Calculated properties

Compound	Space group	Case	Theory	Remark	Result
monolayer h-BN	-	etch step F2(g) → F (near the surface, with no covalent bond to it) + F (on 1 B) (F2 breaking its F-F bond), 1.35 nm² cell	RPBE//r2SCAN+rVV10	not checked against measurements	energy of the same dissociation (from the separated reactants to its lowest product found, which may be bonded otherwise than in the equation) -0.73 eV
iridium thermal ALD on the Ir(111) surface by alternating Ir(CH2CHCH2)(CO)3 and H2 pulses	-	doses: 10 Pa for 2 s then 100 Pa for 10 s, with 5 s purges	a mean-field microkinetic model on rev-vdW-DF2 (worse than guessing on published processes)	this model missed its lab check; the model has no sink for the precursor's carbon, so any that stays limits growth; by-products leave only because the model's crowding weakens their binding; unlimited, CVD-like growth from an endless supply of gas, with solid C favoured	net Ir growth per cycle (100 °C) 2.8 atoms/nm²; net Ir growth per cycle (300 °C) 17 atoms/nm²; net Ir growth per cycle (400 °C) 1300 atoms/nm²
HfO4Zr	Cmmm, no. 65	substitutional rhodium impurity at the zirconium site (Rh_Zr)	HSE06	this charge state isn't settled	distance from the Rh atom to its nearest neighbour, O (charge +3) 1.89 Å; displacement of the Rh atom from the lattice site (charge +3) 0.10 Å
amorphous-phase Ga2O3	-	O atom (of a hydroxyl; neighbours Ga at 1.91 Å (which has 3 O), Ga at 2.00 Å (5 O); H at 0.963 Å; 0.96 Å from the defect) at interstitial H (charge -1; as a hydroxyl; nearest metals Ga at 2.5 Å, Ga at 2.6 Å, Ga at 3.1 Å, Ga at 3.1 Å and Ga at 3.2 Å)	r2SCAN	such values missed their lab check; a learned potential made the glass; metals trap two of the electrons; includes a lasting rearrangement of the glass	quadrupole coupling C_Q of ¹⁷O -7.03 MHz; field-gradient asymmetry η 0.45
indium gallium oxide (amorphous, 3 In per 1 Ga)	-	In atom (bonded to 5 O and 1 H; to 5 O without the defect; 2.32 Å from the defect) at an O vacancy holding one H (charge -1; as H on metal; the missing O was bonded to 4 In; nearest metals In at 1.7 Å, In at 2.3 Å, In at 2.4 Å, In at 2.7 Å and In at 3.2 Å)	LAK on r2SCAN geometries	such values missed their lab check, which had only other elements; a learned potential made the glass; it may ionize in a larger cell; metals trap two of the electrons, and in HSE06 such forms are almost never as stable as charge +1; the sign means little, as η is near 1	quadrupole coupling C_Q of ¹¹⁵In -161 MHz
SiH4(ads) on TaSi2(10-12) (Si-term., 7.9 CH3O/nm² preadsorbed)	-	1.53 nm² cell	r2SCAN+rVV10//rev-vdW-DF2	the same calculation in rev-vdW-DF2 missed its lab check on clean surfaces; the surface itself rearranges; the layer rearranges into a lower form than its reference; an adsorbed state may be short-lived; it may split as it lands; the layer has a lower arrangement that the search missed; the search may have missed a lower arrangement of the layer; may include a further rebuilding of the surface	adsorption energy (negative if bound) -0.20 eV
hydroxylated α-cristobalite SiO2(101) (single silanols, 4.9 OH/nm²)	-	band of the bend of OH bonded to Si (the lower in wavenumber of 2 such; 2 modes per cell) at the reacting site before the step Al-O-H* + HfCl4 → Al-O-HfCl3* + HCl (earlier: AlMe3 monomer binds at O-H and loses Me as CH4, then H2O replaces the grafted group's Me with OH, releasing CH4 (twice)), 1.6 nm² cell	r2SCAN+rVV10	such values missed their lab check in r2SCAN+rVV10; less sure, as it couples to atoms that were held	harmonic wavenumber (intensity-weighted mean) 849 cm-1; harmonic wavenumber with D in place of H 665 cm-1
indium zinc oxide (amorphous, 2 In per 1 Zn)	-	O atom (bonded to 2 In and 2 Zn; 3.39 Å from the defect) at interstitial H (charge +1; as a hydroxyl; nearest metals In at 2.6 Å, In at 2.7 Å, In at 3.0 Å, In at 3.1 Å and In at 3.1 Å)	LAK on r2SCAN geometries	such values missed their lab check; a learned potential made the glass; includes a lasting rearrangement of the glass; the sign means little, as η is near 1	quadrupole coupling C_Q of ¹⁷O -2.36 MHz
diamond cubic Si	-	pair made of tellurium on a lattice site and platinum on a lattice site (Te_Si–Pt_Si), charge +1, spin 1/2, about Cs symmetry, nucleus: Si with 4 Si at 2.34 to 2.36 Å, 5.92 Å from the atom with the most spin	r2SCAN on HSE06 geometries	-	net spin on the atom (in its Voronoi cell) 0.016 electrons
thermal ALD of Cu on Cu(111) from Cu(P(CH3)3)Cp, then O2, then H2	-	doses: 10 Pa for 2 s then 100 Pa for 10 s then 100 Pa for 10 s, with 5 s purges	a mean-field microkinetic model on r2SCAN+rVV10//rev-vdW-DF2 (worse than guessing on published processes)	this model missed its lab check; the precursor already loosens a ligand as it lands; the model has no sink for the precursor's carbon, so any that stays limits growth; no sign that the precursor is stable; saturation is unsure, as dense layers rebuild the surface	highest temperature of the ALD window (scanned from 50 to 400 °C) 400 °C
monoclinic HfO2	P2_1/c, no. 14	pair made of a copper interstitial and a substitutional lutetium impurity at the hafnium site (Cu_i–Lu_Hf), charge -1, spin 1/2, about C1 symmetry, nucleus: O with 4 Hf at 2.11 to 2.30 Å, 2.87 Å from the atom with the most spin	HSE06	this charge is never the stable one	isotropic ¹⁷O hyperfine coupling a -15.9 MHz; axial ¹⁷O hyperfine coupling b (A∥ = a + 2b) -7.70 MHz; quadrupole coupling eQVzz/h of ¹⁷O -0.49 MHz; field-gradient asymmetry η 0.40; net spin on the atom (in its Voronoi cell) 0.068 electrons; net s spin on the atom (in its PAW sphere) 0.002 electrons
single S atom on a pristine freestanding 1H-MoS2 monolayer	-	where it lands	r2SCAN+rVV10	-	distance from the sheet's mid-plane 3.44 Å; Bader charge of S -0.11 e; magnetic moment in the PAW sphere of S 0.00 μB; shortest distance from the guest S to the sheet's S 1.92 Å; largest displacement of an atom of the sheet 0.05 Å; net spin moment 0.00 μB
MoN	Pnma, no. 62	substitutional germanium impurity at the nitrogen site (Ge_N), rich limits set by the pure elements or spontaneous vacancies, ignoring other compounds	RPBE on r2SCAN geometries	not checked against measurements; the perfect host can distort, which makes this less sure	solution energy (Mo-rich, Ge from bulk Ge) 3.97 eV; solution energy (N-rich, Ge from bulk Ge) 4.41 eV
F- and NH-bearing amorphous Si3N4, restructured, with 6.9 HF/nm² adsorbed	-	1.16 nm² cell	r2SCAN+rVV10	a rebuilt layer, which a real surface needn't reach; from a provisional projection; one patch of a glass that a learned potential made	mean ICOHP of the intact back bonds to N before the modification (lifted surface Si bonded to 2 F of the added atoms) -8.08 eV; mean ICOHP of the intact back bonds to N after the modification (lifted surface Si bonded to 2 F of the added atoms) -8.75 eV
amorphous Ga-Zn oxide (Ga:Zn = 5:1)	-	O atom (bonded to 1 Ga and 2 Zn at 1.85 to 1.97 Å), defect-free, quenched sample 6	LAK on r2SCAN geometries	such values missed their lab check; a learned potential made the glass; the sign means little, as η is near 1	quadrupole coupling C_Q of ¹⁷O 4.17 MHz
2×2 adatom structure of clean Ge(111)	-	reaction Si4H10(g) → Si2H5* + Si2H5* (dissociative adsorption; Si2H5 goes to the Ge rest atom and Si2H5 to the Ge adatom) at an adatom and the nearest rest atom (bare Ge and bare Ge), 1.66 nm² cell	r2SCAN+rVV10	-	zero-point correction to the activation barrier (from the adsorbed state) -0.03 eV; zero-point correction to the transition-state energy (relative to the separated reactants) -0.04 eV; zero-point correction to the adsorption energy before reaction 0.00 eV; zero-point correction to the reaction energy (from the separated reactants to the product) 0.02 eV
reaction Rh(EtCp)(cod)* → Rh(cyclo[C(CHCH3)CHCHCHCH])(cod)* + H* on Rh(111) precovered with 5.7 CO per nm²	-	1.57 nm² cell, cod: 1,5-cyclooctadiene	harmonic transition-state theory on r2SCAN+rVV10//rev-vdW-DF2	the same calculation in rev-vdW-DF2 missed its lab check on clean surfaces' barriers; the slab's lower magnetic state isn't used; may be too fast, as any rise to the separated fragments isn't counted	log10 of the forward rate constant in s⁻¹ (200 °C) 10.7; log10 of the forward rate constant in s⁻¹ (300 °C) 11.1; log10 of the forward rate constant in s⁻¹ (400 °C) 11.4
gas-phase dissociation LaCl3(PMe3)⁺ → LaCl2(PMe3) + Cl⁺	-	-	ωB97M-V//ωB97X-D3(BJ)	not checked against measurements	dissociation energy at 0 K 10.44 eV
Si0.5Ge0.5 (100) (2x1, H termination, 1 H/dimer atom)	-	reaction Si-H* + Ti(NMe2)4 → Si-Ti(NMe2)3* + HNMe2 (ligand exchange on a hydrogen-ended surface), 1.22 nm² cell	RPBE//r2SCAN+rVV10	not checked against measurements; a lower path may exist; one random arrangement of the alloy; the saddle covers only part of the step	activation barrier (from the adsorbed state) 0.69 eV; transition-state energy (relative to the separated reactants) 1.23 eV; reverse barrier (from the adsorbed products) -0.18 eV; overall barrier (largest rise from any state to a later one, desorption included) 1.41 eV
layered hexagonal phase of ZnO with a calcium cation fraction of 25%, constrained to stay flat	-	clamped to the wurtzite phase's (0001) plane at +3% biaxial strain, one quasi-random Zn36Ca12O48 cell	r2SCAN+rVV10	-	mean Bader charge of Zn 1.28 e; mean Bader charge of Ca 1.52 e; mean Bader charge of O -1.34 e
gallium zinc oxide (amorphous, 1 Ga per 1 Zn)	-	O atom (bonded to 2 Ga and 1 Zn; 3.41 Å from the defect) at an O vacancy holding two H (charge 0; as two H on metals; the missing O was bonded to 2 Ga and 1 Zn; nearest metals Ga at 1.8 Å, Zn at 2.0 Å, Zn at 3.0 Å, Zn at 3.1 Å and Ga at 3.2 Å)	LAK on r2SCAN geometries	such values missed their lab check; a learned potential made the glass; includes a lasting rearrangement of the glass	quadrupole coupling C_Q of ¹⁷O 3.72 MHz
free-standing wurtzite (P6_3mc) ZnO(0001) slab with 6 cation layers	-	2×2 cell, with 1 × (F⁻ added on the positive face and H⁺ added on the negative face) per 36 Å² cell	PBEsol on r2SCAN+rVV10 geometries	not checked against measurements; unsure, as the film's gap is nearly or fully closed in r2SCAN+rVV10; sensitive to the arrangement of H	vacuum level at the polarization's positive face minus that at its negative face -2.05 eV
Si vacancy close to the SiO2/strained Si0.75Ge0.25(110) interface (in-plane lattice constant of Si)	-	8.7 Å into the Si0.75Ge0.25 from interface 1, at a site bonded to 4 Si	HSE06	one site in one model; a nearby site is lower; a lower state of another sort isn't counted; this method missed its lab check; includes rebonding	vertical level above valence band of Si0.75Ge0.25 (charge -1 to -2) 1.02 eV; relaxation energy after the vertical transition (charge -1 to -2) 0.44 eV; vertical level above valence band of Si0.75Ge0.25 (charge -2 to -1) 0.47 eV; relaxation energy after the vertical transition (charge -2 to -1) 0.11 eV; mass-weighted displacement ΔQ between the charge states (-1/-2) 8.5 amu^½ Å
bixbyite In2O3	Ia-3	N on O's site next to Zn on In's site, charge +1, spin 1/2, on the In site with 6 O at a mean 2.19 Å, about C1 symmetry, nucleus: In with 5 O at 2.12 to 2.24 Å and 1 N at 2.29 Å, 2.29 Å from the atom with the most spin	DD-PBE0 on HSE06 geometries	the sign means little, as η is near 1	quadrupole coupling eQVzz/h of ¹¹⁵In -111 MHz